Simulation summary

Task: estimate the PBEsol ΔSCF on r2SCAN+rVV10 geometries result for a surface Rh atom (bonded to 9 Rh, and to N of the adsorbate; 0.1 Å above the adsorbate-free surface's top heavy atom; one of 2 alike) beside the adsorbed product of the step NH2* → NH* + H* (earlier: NH2 is adsorbed alone) on clean Rh(111) surface (coverage 1.01 per nm²) (remark: the product may have lower forms).
Answer: BE(Rh 3d5/2) relative to the Fermi edge with single-line experimental calibration 307.14 eV and Rh 3d5/2 binding energy shift relative to the substrate peak -0.08 eV